Computed values

Task: estimate the r2SCAN+D3(BJ) result for HfSnSe2Te2 (space group C2/m) (+1% biaxial strain in the (100) plane) (remark: doubtful: it relaxed to a cell whose proportions differ from the given one's by over 8%).
Answer: DOS within ~0.2 eV of EF 0.359 states/eV per atom, ΔE vs. the undeformed cell 1.490 meV per atom and average of the two in-plane principal stresses (tension taken as positive) 0.744 GPa

Task: estimate the PBEsol+SOC result for FeCo3Ni2 (space group P2/m, no. 10).
Answer: DOS within ~0.2 eV of EF 1.071 states/eV per atom, largest local magnetic moment (spin contribution) 2.442 Bohr magnetons and largest single-atom μ_orb (magnitude) 0.074 Bohr magnetons

Task: estimate the r2SCAN result for TiV6Ga (space group Amm2, no. 38) (on the lattice of TiNb6Ga).
Answer: DOS within ~0.2 eV of EF 1.420 states/eV per atom

Task: estimate the HLE17 result for BaIrGe (space group P4/nmm, no. 129) (+1.5% biaxial strain in the (001) plane).
Answer: DOS within ~0.2 eV of EF 0.688 states/eV per atom

Q: What does r2SCAN give for FeCo4Mn (space group P6/mmm) (+1.2% uniaxial strain along [0001]) (remark: doubtful)?
A: The DOS within ~0.2 eV of EF is 0.879 states/eV per atom, the spin polarization P close to the Fermi level is -49.64 %, the largest local magnetic moment (spin contribution) is 3.944 Bohr magnetons, the ΔE vs. the undeformed cell is 2.427 meV per atom and the applied uniaxial stress (σ > 0 for tension) is 3.425 GPa.

Q: What does optB88-vdW+SOC give for Ti4CrC4 (space group I4/m, no. 87)?
A: The DOS within ~0.2 eV of EF is 0.429 states/eV per atom, the largest local magnetic moment (spin contribution) is 2.028 Bohr magnetons and the largest single-atom μ_orb (magnitude) is 0.018 Bohr magnetons.

Task: estimate the HISS result for Ba2SrCaSb2 (space group P-4m2, no. 115) (remark: doubtful: the average over energy may be far from the value at the Fermi level itself, and can even change the other way).
Answer: DOS within ~0.2 eV of EF 1.454 states/eV per atom

Task: estimate the AM05 result for MnPd2 (space group Immm, no. 71) (remark: not the ground state).
Answer: DOS within ~0.2 eV of EF 0.695 states/eV per atom, mean Fermi velocity ⟨vF⟩ 4.221 10⁵ m/s, spin polarization P close to the Fermi level -5.65 % and largest local magnetic moment (spin contribution) 3.854 Bohr magnetons
When MnPd2 (orthorhombic, Pnma) is measured, the ordered moment is 4 μB (powder, for Mn, sample with 32 at% Mn, neutron diffraction).